DFT results

We ran DFT (r2SCAN) on ScMgZn11 in C2/m and found that its CIELAB lightness L* is 86, its CIELAB a* (+ red, − green) is -1, its CIELAB yellow-blue coordinate b* is -1 and its CIELAB chroma C* is 1.
We ran DFT (r2SCAN) on MgAu3In in P21/m and found that its CIELAB lightness L* is 89, its CIELAB a* (+ red, − green) is -1, its CIELAB yellow-blue coordinate b* is 5 and its CIELAB chroma C* is 5.
When Sc2Ni6Si in C2/m is calculated with DFT (r2SCAN), the CIELAB lightness L* is 81, the CIELAB a* (+ red, − green) is 1, the CIELAB yellow-blue coordinate b* is 2 and the CIELAB chroma C* is 2.
When Fe4Ir in I4/m is calculated with DFT (r2SCAN), the CIELAB lightness L* is 79, the CIELAB a* (+ red, − green) is 1, the CIELAB yellow-blue coordinate b* is 3 and the CIELAB chroma C* is 3.
We ran DFT (r2SCAN) on Ba2InGe2 in P4/mbm and found that its CIELAB lightness L* is 76, its CIELAB a* (+ red, − green) is 4, its CIELAB yellow-blue coordinate b* is 4 and its CIELAB chroma C* is 6.
When Y2Pd4AuGe3 in P-4m2 is calculated with DFT (r2SCAN), the CIELAB lightness L* is 74, the CIELAB a* (+ red, − green) is 6, the CIELAB yellow-blue coordinate b* is 4 and the CIELAB chroma C* is 7.
When NiCu5Zn4 in P4/mmm is calculated with DFT (r2SCAN), the CIELAB lightness L* is 91, the CIELAB a* (+ red, − green) is -6, the CIELAB yellow-blue coordinate b* is 21 and the CIELAB chroma C* is 22.
When YSbOSe2 in P4/nmm is calculated with r²SCAN+rVV10, the CIELAB lightness L* is 73, the CIELAB a* (+ red, − green) is 8, the CIELAB yellow-blue coordinate b* is 6 and the CIELAB chroma C* is 10.
When La4BiAs3 in Pmmm is calculated with r²SCAN+rVV10, the CIELAB lightness L* is 64, the CIELAB a* (+ red, − green) is 2, the CIELAB yellow-blue coordinate b* is -4 and the CIELAB chroma C* is 4.
We ran DFT (r2SCAN) on La6Ag2Zn in P-3m1 and found that its CIELAB lightness L* is 85, its CIELAB a* (+ red, − green) is -3, its CIELAB yellow-blue coordinate b* is 6 and its CIELAB chroma C* is 6.
When YHfCu2 in P4/mmm is calculated with DFT (r2SCAN), the CIELAB lightness L* is 73, the CIELAB a* (+ red, − green) is 0.00, the CIELAB yellow-blue coordinate b* is 4 and the CIELAB chroma C* is 4.
We ran DFT (r2SCAN) on MoPd9Zn2 in P4/mmm and found that its CIELAB lightness L* is 84, its CIELAB a* (+ red, − green) is 1, its CIELAB yellow-blue coordinate b* is 1 and its CIELAB chroma C* is 1.
We ran DFT (r2SCAN) on Mg8Rh2Cu in C2/m and found that its CIELAB lightness L* is 83, its CIELAB a* (+ red, − green) is -2, its CIELAB yellow-blue coordinate b* is 0.00 and its CIELAB chroma C* is 2.
We ran DFT (r2SCAN) on Pr2AuP3 in Pnma and found that its CIELAB lightness L* is 73, its CIELAB a* (+ red, − green) is -2, its CIELAB yellow-blue coordinate b* is 0.00 and its CIELAB chroma C* is 2.
When Ba2Pt3CuGe4 in P-4m2 is calculated with DFT (r2SCAN), the CIELAB lightness L* is 79, the CIELAB a* (+ red, − green) is 1, the CIELAB yellow-blue coordinate b* is 10 and the CIELAB chroma C* is 10.
When La2MgAg3 in P-3m1 is calculated with DFT (r2SCAN), the CIELAB lightness L* is 80, the CIELAB a* (+ red, − green) is 1, the CIELAB yellow-blue coordinate b* is 11 and the CIELAB chroma C* is 11.
We ran DFT (r2SCAN) on Ca3Au2As in P-3m1 and found that its CIELAB lightness L* is 78, its CIELAB a* (+ red, − green) is -2, its CIELAB yellow-blue coordinate b* is 1 and its CIELAB chroma C* is 2.
When Sc3TiRu4 in R-3m is calculated with DFT (r2SCAN), the CIELAB lightness L* is 75, the CIELAB a* (+ red, − green) is -2, the CIELAB yellow-blue coordinate b* is -1 and the CIELAB chroma C* is 3.
When TbNiGe in Pnma is calculated with DFT (r2SCAN), the CIELAB lightness L* is 71, the CIELAB a* (+ red, − green) is 2, the CIELAB yellow-blue coordinate b* is 2 and the CIELAB chroma C* is 3.
We ran DFT (r2SCAN) on L12 MnNi3 in Pm-3m and found that its CIELAB lightness L* is 83, its CIELAB a* (+ red, − green) is -6, its CIELAB yellow-blue coordinate b* is 2 and its CIELAB chroma C* is 7.
We ran DFT (r2SCAN) on TbRh2Si2 in I4/mmm and found that its CIELAB lightness L* is 79, its CIELAB a* (+ red, − green) is -5, its CIELAB yellow-blue coordinate b* is 13 and its CIELAB chroma C* is 14.
We ran DFT (r2SCAN) on Mg2NiCuGe2 in Ibam and found that its CIELAB lightness L* is 69, its CIELAB a* (+ red, − green) is 11, its CIELAB yellow-blue coordinate b* is 3 and its CIELAB chroma C* is 11.
We ran r²SCAN+rVV10 on CoPt2Se6 in C2/m and found that its CIELAB lightness L* is 72, its CIELAB a* (+ red, − green) is -2, its CIELAB yellow-blue coordinate b* is -2 and its CIELAB chroma C* is 3.
When La3Rh3Sn in Cmcm is calculated with DFT (r2SCAN), the CIELAB lightness L* is 75, the CIELAB a* (+ red, − green) is 1, the CIELAB yellow-blue coordinate b* is 0.00 and the CIELAB chroma C* is 1.